{"compound": "nickel", "space_group": "#225", "system": "V_{Ni}-mediated Co_{Ni} diffusion, fcc", "method": "r2SCAN meta-GGA", "E_m (3D) [eV]": 1.24, "energy of the highest saddle point for an impurity jump [eV]": 1.15, "diffusional activation energy [eV]": 2.75, "single-vacancy formation energy [eV]": 1.52, "binding energy between a solute atom and a vacancy (positive if favourable) [eV]": 0.01, "experiment": "Ni (Fm-3m): activation energy of diffusion 68.3 kcal/mol, or 2.96 eV (for Co, dilute Co tracer)"}
{"compound": "low quartz (silicon(IV) oxide)", "system": "defect pair of the sodium interstitial and magnesium on the silicon site", "method": "HSE06 hybrid DFT", "remark": "the host may rearrange around Mg_Si–Na_i(+1)", "total magnetic moment in charge state +1 [μ_B]": 0}
{"compound": "cubic Sc2O3", "space_group": "Ia-3", "system": "Zr on Sc's site, site 8a at 0 0 0", "method": "HSE06 hybrid DFT", "zero-phonon energy for hole capture at a centre of charge 0 [eV]": 5.09, "lattice relaxation energy for hole capture by the 0 charge state [eV]": 1.09, "average vibrational quantum for hole capture by a center of charge 0 [meV]": 64, "Huang–Rhys factor (lower bound) for hole capture in the 0 charge state": 16.9, "ΔE_b (classical, nonradiative hole capture, q = 0) [eV]": 3.68, "luminescence band maximum for radiative capture of a hole by the defect with charge 0 [eV]": 4.00}
{"compound": "Be₀.₆₂₅Zn₀.₃₇₅SiN₂", "space_group": "#33", "system": "random-alloy phase", "method": "r2SCAN meta-GGA", "cell volume per atom [A^3/atom]": 9.1}
{"compound": "La₂NiO₃F₂", "space_group": "#66", "method": "r2SCAN+U", "theoretical E_gap [eV]": 3.24}
{"compound": "kyawthuite (bismuth antimonate)", "system": "silicon on the antimony site", "method": "r2SCAN with HSE06 band edges", "free-to-bound emission linewidth at 300 K (electron capture in charge state 0) [eV]": 0.66}
{"compound": "Cu2GaAlO4", "space_group": "P-3m1", "system": "Mg on Al's site, in the growth that favours it most", "method": "r2SCAN with HSE06 band edges", "remark": "further charges may be stable", "formation energy E_f of the defect with charge -1 for a Fermi level at the top of the valence band [eV]": 1.21}
{"compound": "TbHo3S6", "space_group": "P21/m", "system": "Ho on Tb's site, in the growth that favours it most", "method": "r2SCAN with HSE06 band edges", "E_form (E_F at midgap) [eV]": 0.14}